First-principles data

Q: What does PET-OMAD-S (machine-learned potential) give for anti-PbCl2-type cesium selenide?
A: The formation energy is -1.09 eV/atom.